Computed values

| formula | space group | method | result |
|---|---|---|---|
| monoclinic zinc tungstate | - | an optimally tuned hybrid (PBE-based, with a spin-orbit correction) | calculated difference between the minimum direct gap and the fundamental gap with the optimally tuned hybrid functional 0.03 eV |
| lanthanum zirconate pyrochlore | - | an optimally tuned hybrid (PBE-based, with a spin-orbit correction) | calculated difference between the minimum direct gap and the fundamental gap with the optimally tuned hybrid functional 0.00 eV |
| GePo2O6 | P21/c | an optimally tuned hybrid (PBE-based, with a spin-orbit correction) | calculated difference between the minimum direct gap and the fundamental gap with the optimally tuned hybrid functional 0.06 eV |
| orthorhombic BaPbSi2O6 | Cmcm, orthorhombic | an optimally tuned hybrid (PBE-based, with a spin-orbit correction) | calculated difference between the minimum direct gap and the fundamental gap with the optimally tuned hybrid functional 0.30 eV |
| monoclinic NaCaBO3 | Pc, monoclinic | an optimally tuned hybrid (PBE-based) | calculated difference between the minimum direct gap and the fundamental gap with the optimally tuned hybrid functional 0.00 eV; short-range HFX fraction α_SR (tuned) 39.0 %; spread of the Wannier function used for tuning 0.95 Å² |
| monoclinic Ag2HgGeSeS3 | Pc, monoclinic | an optimally tuned hybrid (PBE-based, with a spin-orbit correction) | calculated difference between the minimum direct gap and the fundamental gap with the optimally tuned hybrid functional 0.00 eV |
| orthorhombic Ag3CuCl4 | Pmn2_1, orthorhombic | an optimally tuned hybrid (PBE-based, with a spin-orbit correction) | calculated difference between the minimum direct gap and the fundamental gap with the optimally tuned hybrid functional 0.00 eV |
| trigonal ordered Ga0.5Al0.5N | P3m1, trigonal | an optimally tuned hybrid (PBE-based, with a spin-orbit correction) | calculated difference between the minimum direct gap and the fundamental gap with the optimally tuned hybrid functional 0.00 eV |
| monoclinic Ba3Si2As4 | C2/c, monoclinic | an optimally tuned hybrid (PBE-based, with a spin-orbit correction) | calculated difference between the minimum direct gap and the fundamental gap with the optimally tuned hybrid functional 0.11 eV |
| tetragonal strontium orthostannate (Sr2SnO4) | P4_2/ncm, tetragonal | an optimally tuned hybrid (PBE-based, with a spin-orbit correction) | calculated difference between the minimum direct gap and the fundamental gap with the optimally tuned hybrid functional 0.00 eV |
| ZrF4 | P42/m | an optimally tuned hybrid (PBE-based, with a spin-orbit correction) | calculated difference between the minimum direct gap and the fundamental gap with the optimally tuned hybrid functional 0.00 eV |
| α-lithium aluminum oxide | R-3m, rhombohedral | an optimally tuned hybrid (PBE-based) | calculated difference between the minimum direct gap and the fundamental gap with the optimally tuned hybrid functional 0.10 eV; short-range HFX fraction α_SR (tuned) 35.5 %; spread of the Wannier function used for tuning 0.85 Å² |
| zincospiroffite (Zn2Te3O8) | - | an optimally tuned hybrid (PBE-based, with a spin-orbit correction) | calculated difference between the minimum direct gap and the fundamental gap with the optimally tuned hybrid functional 0.00 eV |
| kesterite Cu2BeSnSe4 | - | an optimally tuned hybrid (PBE-based, with a spin-orbit correction) | calculated difference between the minimum direct gap and the fundamental gap with the optimally tuned hybrid functional 0.00 eV |
| Lu2WO6 | P2/c | an optimally tuned hybrid (PBE-based, with a spin-orbit correction) | calculated difference between the minimum direct gap and the fundamental gap with the optimally tuned hybrid functional 0.00 eV |
| α-Si3N4 | P31c | an optimally tuned hybrid (PBE-based) | calculated difference between the minimum direct gap and the fundamental gap with the optimally tuned hybrid functional 0.07 eV; short-range HFX fraction α_SR (tuned) 29.4 %; spread of the Wannier function used for tuning 1.23 Å² |